the reaction Rh(acac)3* → Rh(acac)2* + acac* on Rh(211) precovered with 5.6 NH per nm², 1.78 nm² cell, acac: acetylacetonate by harmonic transition-state theory on r2SCAN+rVV10//rev-vdW-DF2 (remark: the same calculation in rev-vdW-DF2 missed its lab check on clean surfaces' barriers; any barrier to entering the layer is left out; DFT didn't follow the whole path; the slab's lower magnetic state isn't used; may be too fast, as any rise to the separated fragments isn't counted) -> log10 of the reactive uptake coefficient at 300 °C, excluding site blocking by the layer -3.3
the reaction HCOOH* → CHOH* + O* on Ru(10-15) precovered with 1.2 chd per nm², 1.69 nm² cell, chd: 1,3-cyclohexadiene by harmonic transition-state theory on optB88-vdW//rev-vdW-DF2 (remark: the same calculation in rev-vdW-DF2 missed its lab check on clean surfaces' barriers; any barrier to entering the layer is left out) -> log10 of the reactive uptake coefficient at 300 °C, excluding site blocking by the layer -0.3
reaction N2H4* → 2 NH2* on Ir(211) precovered with 1.6 hfac per nm², 1.82 nm² cell, hfac: hexafluoroacetylacetonate by harmonic transition-state theory on rev-vdW-DF2 (remark: this method missed its lab check on clean surfaces' barriers; any barrier to entering the layer is left out) -> log10 of the reactive uptake coefficient at 300 °C, excluding site blocking by the layer 0.0
WOCl4* → WCl4* + O* on Si-terminated tetragonal WSi2(112) with 14.5 preadsorbed Si atoms/nm², 1.24 nm² cell by harmonic transition-state theory on optB88-vdW//rev-vdW-DF2 (remark: the same calculation in rev-vdW-DF2 missed its lab check on clean surfaces' barriers; the barrier may be too high, as the path starts above the reactants' lowest state; the saddle has no imaginary mode on a rigid slab; the search may have missed a lower arrangement of the layer; further bonds break past the saddle) -> log10 γ at 300 °C, γ = reaction probability per gas-surface collision 0.0
reaction MoO2(acac)2* → MoO(acac)2* + O* on Mo(110) precovered with 1.1 acac per nm², 1.75 nm² cell, acac: acetylacetonate by harmonic transition-state theory on optB88-vdW//rev-vdW-DF2 (remark: the same calculation in rev-vdW-DF2 missed its lab check on clean surfaces' barriers; the saddle has no imaginary mode on a rigid slab; the search may have missed a lower arrangement of the layer; may be too fast, as any rise to the separated fragments isn't counted) -> log10 of the reactive uptake coefficient at 300 °C, excluding site blocking by the layer 0.0
the reaction SiH3Cl* → SiH2Cl* + H* on Si-terminated tetragonal MoSi2(112) precovered with 8.1 Cl per nm², 1.24 nm² cell by harmonic transition-state theory on optB88-vdW//rev-vdW-DF2 (remark: the same calculation in rev-vdW-DF2 missed its lab check on clean surfaces' barriers; the layer has a lower arrangement that the search missed; the surface itself rearranges; the layer rearranges into a higher form than its reference, and a lower one may exist; may include a further rebuilding of the surface) -> log10 of the reactive uptake coefficient at 300 °C, excluding site blocking by the layer -15.2
the reaction Al(N(CH3)2)3* → Al(N(CH3)2)2* + N(CH3)2* on Al-terminated RuAl(100) precovered with 2.5 (Cp) per nm², 1.61 nm² cell by harmonic transition-state theory on optB88-vdW//rev-vdW-DF2 (remark: the same calculation in rev-vdW-DF2 missed its lab check on clean surfaces' barriers; any barrier to entering the layer is left out; may be too fast, as any rise to the separated fragments isn't counted) -> log10 of the reactive uptake coefficient at 300 °C, excluding site blocking by the layer -4.1
reaction Cu(P(CH3)3)(acac)* → Cu(P(CH3)3)* + acac* on Al-terminated θ-CuAl2(001) precovered with 1.6 acac per nm², 1.83 nm² cell, acac: acetylacetonate by harmonic transition-state theory on rev-vdW-DF2 (remark: this method missed its lab check on clean surfaces' barriers; the layer rearranges into a higher form than its reference, and a lower one may exist; any barrier to entering the layer is left out; only an estimate, as no saddle converged; may be too fast, as any rise to the separated fragments isn't counted) -> log10 of the reactive uptake coefficient at 300 °C, excluding site blocking by the layer 0.0
the reaction H2* → 2 H* on Ni/Si-terminated NiSi(111) precovered with 1.9 (EtCp) per nm², 1.54 nm² cell by harmonic transition-state theory on optB88-vdW//rev-vdW-DF2 (remark: the same calculation in rev-vdW-DF2 missed its lab check on clean surfaces' barriers; any barrier to entering the layer is left out) -> log10 of the reactive uptake coefficient at 300 °C, excluding site blocking by the layer -3.7
SiH3Cl* → SiH2Cl* + H* on Si-terminated RhSi(011) (MnP type, b < a < c) with 10.1 F nm⁻² preadsorbed, 1.58 nm² cell by harmonic transition-state theory on rev-vdW-DF2 (remark: this method missed its lab check on clean surfaces' barriers; the layer has a lower arrangement that the search missed; the saddle has no imaginary mode on a rigid slab; the surface itself rearranges; counts from the reactant's rearranged layer; may include a further rebuilding of the surface; any barrier to entering the layer is left out; the saddle is mainly another motion than the bond's breaking) -> log10 of the reactive uptake coefficient at 300 °C, excluding site blocking by the layer -0.4
SiHCl3* → SiCl3* + H* over Si-terminated TaSi2(10-12) in the presence of 7.9 CH3O per nm², 1.53 nm² cell by harmonic transition-state theory on rev-vdW-DF2 (remark: this method missed its lab check on clean surfaces' barriers; the layer has a lower arrangement that the search missed; the surface itself rearranges; counts from the reactant's rearranged layer; the search may have missed a lower arrangement of the layer; may include a further rebuilding of the surface; the barrier may be too low, as DFT didn't follow the whole path; may be too fast, as any rise to the separated fragments isn't counted) -> log10 of the reactive uptake coefficient at 300 °C, excluding site blocking by the layer -3.4
reaction HCl* → Cl* + H* on Si-terminated NbSi2(10-12) precovered with 9.1 Cl per nm², 1.53 nm² cell by harmonic transition-state theory on optB88-vdW//rev-vdW-DF2 (remark: the same calculation in rev-vdW-DF2 missed its lab check on clean surfaces' barriers; the layer has a lower arrangement that the search missed; the surface itself rearranges; counts from the reactant's rearranged layer; the search may have missed a lower arrangement of the layer; may include a further rebuilding of the surface) -> log10 of the reactive uptake coefficient at 300 °C, excluding site blocking by the layer -8.9